When Cs2AcLaTeS3 (space group Pm) is calculated with MACE-MPA-0+D3(BJ) (machine-learned potential) (remark: without LO-TO splitting), the top zone-centre optical mode is 223 cm^-1.